First-principles data

- Ni/2H-WSe2 (adatom on a free-standing monolayer, ε_xx = ε_yy = +4%): HSE06 highest accessible stable charge state q 1 e, lowest stable charge state 0.00 e
- interstitial H near the interface of Al2O3 on cation-terminated In0.5Ga0.5As(001), 4.3 Å into the In0.5Ga0.5As from interface 1, the upper cation-terminated (001) face of In0.5Ga0.5As against Al2O3, bonded to 1 As at charge +1, bonded to 1 Ga at charge -1: r²SCAN (remark: one site in one model; one charge is only metastable; the same calculation in HSE06 missed its lab check) ε(0/-1) − E_VBM, In0.5Ga0.5As 0.20 eV
- gaseous Si(NH2)(NMe2)3, name: aminotris(dimethylamino)silane: binary-encounter-Bethe (BEB) theory on G0W0 levels//ωB97X-D3(BJ) (remark: not checked against measurements) E(σ_max) for electron-impact ionization 73 eV
- transition structure for formation of ReCl4I and SiH2ClI via gas-phase ligand exchange of ReCl5 with SiH2I2, reaction in the triplet state: ωB97X-V magnitude of the imaginary vibrational frequency 122 1/cm, net Hirshfeld charge on the first reactant moiety -0.04 e, fragment spin population of reactant 1 1.96
- threefold-coordinated Ge atom with one dangling bond and three Ge neighbours, near the interface between HfO2 and Ge(001), 0.7 Å into the Ge from interface 2, the lower (001) face of Ge against HfO2, total charge 0, reaction: Ge• + HCl → Ge-Cl + H: r²SCAN (remark: one path at one site in one model; not checked against measurements) ΔE(∞), reactants and products each at infinite separation 0.84 eV
- amorphous Ga-Zn oxide (Ga:Zn = 1:1), O atom (bonded to 1 Ga and 2 Zn; to 1 Ga and 3 Zn without the defect; 2.10 Å from the defect) at interstitial H (charge +1; as a hydroxyl; nearest metals Ga at 2.4 Å, Zn at 2.6 Å, Zn at 2.9 Å, Ga at 3.2 Å and Zn at 3.2 Å): r²SCAN (remark: not checked against measurements; a learned potential made the glass; includes a lasting rearrangement of the glass; without the cell's charged background, about 0.2 eV higher per unit of positive charge; with the core hole its sign may differ) initial-state contribution to the O 1s binding energy shift from the average over O atoms in the defect-free film 0.06 eV, initial-state O 1s core-level binding energy shift relative to the same atom in the defect-free structure -0.26 eV
- parallel bilayer of WSi2N4 with its upper layer shifted 1/6 of the cell's long diagonal from AbBcBbA AbBcBbA stacking, at +2% biaxial strain, sites lettered from the bottom, anions in capitals, AbBcBbA BcCaCcB is at 1/3: r²SCAN+rVV10 (remark: not checked against measurements) total energy relative to AbBcBbA BcCaCcB stacking 43.74 meV per unit cell, van der Waals gap (distance between facing atomic planes) 3.275 Å, electrostatic potential step Δφ across the slab (vacuum above minus below) 31.6 mV
- wurtzite AlN with Sr on 12.5% of the cation sites and Zr on 12.5% of the cation sites, stress-free, one quasi-random Al36Sr6Zr6N48 cell, uniform polarization reversal through the layered hexagonal structure: r²SCAN+rVV10 mean anion displacement relative to the cations 1.173 Å, average dynamical charge per anion along the switching path -3.01 e
- hydroxylated α-Al2O3(1-102), with 4.1 terminal OH and 4.1 bridging OH per nm², after adsorbing 4.9 HCl per nm², reaction HCl(g) → HCl(surface, split or whole), 1.22 nm² cell: rev-vdW-DF2//r²SCAN+rVV10 (remark: not checked against measurements; the starting surface has a lower form) average reaction energy from zero to this coverage -1.55 eV, ΔE_r averaged over the coverage interval starting at 3.3 nm⁻² and ending at this coverage -0.93 eV
- TiRu in Pm-3m, one C atom captured by the Ti monovacancy, 4 Ru and 1 Ti around C, counting Ti vacancy formation relative to pure Ti, C supplied by CH4 with loss of H2: r²SCAN (remark: not checked against measurements) energy of solution ΔE_sol (ZPE not included) 6.28 eV, E_sol (with ZPE) 5.68 eV
- reaction Co(tmeda)Cl2* → CoCl2* + tmeda* on Co/Si-terminated CoSi(100) precovered with 20.5 Co per nm², 1.56 nm² cell, tmeda: tetramethylethylenediamine: harmonic transition-state theory on rev-vdW-DF2 (remark: this method missed its lab check on clean surfaces' barriers; only an estimate, as no saddle converged; may be too fast, as any rise to the separated fragments isn't counted) common logarithm of the reaction probability per molecule striking the surface from the gas at 300 °C 0.0
- a-SiO2 with 4.1 surface OH sites per nm², band of the O-H stretch of weakly hydrogen-bonded OH bonded to Hf and Si (one mode per cell) at the reacting site before the step (O)2HfCl2* + H2O → (O)2HfCl(OH)* + HCl (earlier: HfCl4 binds at O-H and loses Cl as HCl, then the grafted group loses Cl as HCl to another O-H), cell area 1.5 nm²: rev-vdW-DF2 (remark: such values missed their lab check in r2SCAN+rVV10; one small patch, and a learned potential made the glass) harmonic vibrational wavenumber ν̃ 3504 1/cm
- MFM capacitor at V = 0 (film: Pca21 Hf0.5Zr0.5O2 (001), both electrodes: Mo (110)), 8 cation planes thick, ordered alloy, bcc Mo strained to fit the film, abrupt single-domain model, polarization counted from cubic fluorite, with 1/2 F added for each outermost cation at its top interface, at the bottom electrode: PBEsol with a finer k-mesh on r²SCAN+rVV10 geometries (remark: the same calculation in r2SCAN+rVV10 missed its lab check; includes any change in the interface's bonding) change in the interfacial barrier E_C − E_F on ferroelectric switching (P away from minus toward the electrode) -0.01 eV
- vacant Si site near the boundary between Al2O3 and a Si(001) substrate, 8.6 Å into the Si from interface 2, the lower (001) face of Si against Al2O3, at a site bonded to 4 Si: TASK (remark: one site in one model; a broken-symmetry spin state; the same calculation in HSE06 missed its lab check) U_eff = E(q+1) + E(q−1) − 2E(q) at q = 0 0.61 eV
- monoclinic ZrO2 in P2_1/c, Al-on-Zr substitution complexed with a Ta-on-Zr substitution, charge -1, spin 1/2, about C1 symmetry, nucleus: Ta with 7 O at 2.02 to 2.23 Å, part of the defect and with the most spin: PBEsol on HSE06 geometries (remark: transition-metal guests' couplings missed their lab check; the orbital term is left out, and may be large; the isotropic part lacks core polarization) A_dip(¹⁸¹Ta) (A∥ = A_iso + 2A_dip) 56.4 MHz
- the reaction Ru(acac)2(CO)2* → Ru(CH3C(O)CHC(CH2)O)(acac)(CO)2* + H* on Ru(10-15) precovered with 8.9 H per nm², 1.69 nm² cell, acac: acetylacetonate: rev-vdW-DF2 (remark: this method missed its lab check on clean surfaces' barriers; it binds differently on the clean surface) transition-state energy relative to that on the clean surface, both referenced to the gas phase 1.16 eV
- Ti in P6_3/mmc, Ta substituting for Ti at the unstable stacking fault for 1/3[-12-10] slip on (10-10): r²SCAN (remark: this method probably overstates the magnetism) magnetic moment of Ta at the site nearest the fault plane 0.18 μB, m_Ta away from the fault (bulk-like site) 0.00 μB
- antiparallel bilayer of GaSe-type AlS on GaS in AbbA BaaB stacking, stacking notation starts at the bottom, capitals mark anions, common in-plane lattice imposed on the layers: rev-vdW-DF2 with spin-orbit coupling (remark: not checked against measurements) valence-band maximum (VBM) energy referenced to the upper vacuum level, at a fraction 0.20 of the path from Γ to K -6.174 eV, fraction of the VBM probability density in layer 1 from the bottom 55 %, fraction of the VBM probability density in layer 2 from the bottom 45 %, E_CBM(M) − E_vac (top side) -4.329 eV, layer 1 contribution to the CBM (layers counted from the bottom) 11 %, layer 2 contribution to the CBM (layers counted from the bottom) 89 %
- the reaction Rh(EtCp)(chd)* → Rh(cyclo[CH2CHCHCHCHCH])(EtCp)* + H* on Rh(111) precovered with 5.7 NH per nm², 1.57 nm² cell, chd: 1,3-cyclohexadiene: optB88-vdW//rev-vdW-DF2 (remark: the same calculation in rev-vdW-DF2 missed its lab check on clean surfaces' barriers) E_a from the adsorbed reactant 1.38 eV, apparent activation energy relative to the gas-phase reactant 0.16 eV
- 4H-SiC in P63mc, C on Si's site next to vanadium (V, which isn't a vacancy) on Si's site, 4H polytype, charge 0, spin 1/2, on the quasi-cubic site of Si and the quasi-cubic site of Si, about C1 symmetry, nucleus: V with 4 C at 1.96 to 1.99 Å, part of the defect and with the most spin: PBEsol on HSE06 geometries (remark: not checked against measurements) ⁵¹V quadrupolar coupling constant 4.01 MHz
- β-Si3N4(0001) with 6.0 NH2/nm² and 6.0 NH/nm², band of the Si-N stretch of NH2 bonded to Si (mixed with the motion of the slab's own bonds; the higher in wavenumber of 2 such; 2 modes per cell) at the reacting site before the step N-H* + N-Hf(NH2)3* → (N)2Hf(NH2)2* + NH3 (earlier: HfCl4 binds at N-H and loses Cl as HCl, then NH3 replaces the grafted group's Cl with NH2, releasing HCl (three times)), cell area 1.5 nm²: rev-vdW-DF2 (remark: such values missed their lab check in r2SCAN+rVV10; less sure, as it couples to atoms that were held) intensity-weighted band centre (harmonic) 832 1/cm
- H-terminated Si(110) (apart from the reaction site), band of the symmetric C-H stretch of CH3 bonded to Si (one mode per cell) at the reacting site after the step SiH3CH3(g) → SiH3* + CH3* (at two bonded surface atoms (bare Si and bare Si)), cell area 1.3 nm²: rev-vdW-DF2 (remark: not checked against measurements; the product may have lower forms) I_IR per cell (E ⊥ surface) 2.2 km/mol
- monoclinic (P21/c) HfO2 with Mg on 3.12% of the cation sites and Mo on 3.12% of the cation sites, stress-free, one quasi-random Hf30MgMoO64 cell: HSE06 on r²SCAN+rVV10 geometries (remark: not checked against measurements) calculated VBM–CBM gap (counting any defect levels) 2.83 eV
- P42/nmc tetragonal Hf0.5Zr0.5O2, Gd on 6.25% of cation sites, compensating O vacancies on 1.56% of O sites, +2% biaxial strain relative to the polar phase's (001) plane, lowest-energy orientation for this phase, one Hf15Zr15Gd2O63 SQS cell: HSE06 on r²SCAN+rVV10 geometries (remark: not checked against measurements; the tetragonal cell is distorted, and is tetragonal only on average; 4f levels left out) highest occupied electronic level measured from that of the polar Pca2_1 film, with energies lined up at the anions 0.04 eV, conduction-band offset relative to the polar Pca21 film (anion-aligned) 0.74 eV
- Si3N4-on-silicon system with (111) substrate orientation, N atom (bonded to 3 Si at 1.72 to 1.84 Å; 5.0 Å from the defect's centre; 2.9 Å into the amorphous Si3N4 from the other interface) at an N vacancy (charge +1; 4.2 Å into the amorphous Si3N4 from the interface) in a stack: HSE06 ΔSCF (remark: atoms' shifts narrowly missed their lab check; one small model of the interface; atoms move off their sites) N 1s chemical shift relative to the same atom in the absence of the defect 3.71 eV
- As vacancy complexed with 2 H near the Al2O3/As-terminated GaAs(001) heterointerface, d = 0.7 Å into GaAs, interface 1: upper As-term. GaAs(001)/Al2O3: r²SCAN (remark: one site in one model; includes a wider rearrangement of the stack; the defect moves or rebonds away from this site; not checked against measurements) ΔE(passivation) with H2 molecules as the source or sink of atoms, for ε_F at midgap in GaAs (negative values exothermic) -0.99 eV
- YAG (Al5Y3O12) in Ia-3d, As-on-O substitution: HSE06 d_min(As–O), q = +7 1.72 Å, displacement of As from the lattice site in charge state +7 2.03 Å
- single Sc atom on freestanding 1T-HfS2 monolayer with one S vacancy in the top S layer: RPBE on r²SCAN+rVV10 geometries (remark: not checked against measurements; may not be converged) through-sheet diffusion barrier from above, starting at the landing site 2.21 eV, activation energy for passing through the sheet from below, starting from the landing site 2.30 eV
- amorphous Ga-Zn-O with Ga:Zn = 5:1, O atom (bonded to 2 Ga and 1 Zn; 3.22 Å from the defect) at interstitial H (charge +1; as a hydroxyl; nearest metals Ga at 2.3 Å, Ga at 2.8 Å, Ga at 2.9 Å, Zn at 2.9 Å and Ga at 3.1 Å): r²SCAN (remark: such values missed their lab check; a learned potential made the glass) C_Q (e²qQ/h) of ¹⁷O 6.00 MHz, electric field gradient asymmetry parameter 0.35
- polar o-HfO2 co-doped on the cation sublattice with Ca (3.12%) and W (3.12%), σ = 0, one Hf30CaWO64 SQS supercell, coherent polarization reversal with polar/spacer layer exchange: PBEsol (remark: not checked against measurements; another path to the same state is lower) energy barrier to polarisation reversal, ΔE_b 72.7 meV per formula unit
- Si–Si bond-breaking reaction between HF2⁻ and Si(GeH3)2(OH)-SiH3, a cluster model for SiGe, in water, microsolvated by 3 extra waters, 1 mol/L etchant, associative route: ωB97M-V/SMD//B3LYP-D4 (remark: this method missed its lab check) relative electronic energy of the second intermediate (bond cleaved, new group at the center, separated reactants set to zero) 4.0 kJ mol⁻¹
- the reaction AlH(CH3)2* → Al(CH3)2* + H* on Al-terminated Al3Ti(110) precovered with 15.0 F per nm², 1.4 nm² cell: harmonic transition-state theory on rev-vdW-DF2 (remark: this method missed its lab check on clean surfaces' barriers; the layer has a lower arrangement that the search missed; the saddle has no imaginary mode on a rigid slab; the surface itself rearranges; may include a further rebuilding of the surface; any barrier to entering the layer is left out) log10 of the reactive uptake coefficient at 300 °C, excluding site blocking by the layer -0.2